W in Im-3m, ordered substitutional alloy with Al occupying 1/16 of the W sites, W15Al (Pm-3m), neutral cell, [100] uniaxial tension with lateral and shear stresses relaxed | r²SCAN | separation of the neighboring tungsten atoms pulled apart most under tensile loading to 0% strain: 3.177 angstrom | separation of the neighboring tungsten atoms pulled apart most under tensile loading to 1% strain: 3.211 angstrom | separation of the neighboring tungsten atoms pulled apart most under tensile loading to 2.5% strain: 3.262 angstrom | separation of the neighboring tungsten atoms pulled apart most under tensile loading to 5% strain: 3.346 angstrom | separation of the neighboring tungsten atoms pulled apart most under tensile loading to 7.5% strain: 3.433 angstrom | separation of the neighboring tungsten atoms pulled apart most under tensile loading to 10% strain: 3.519 angstrom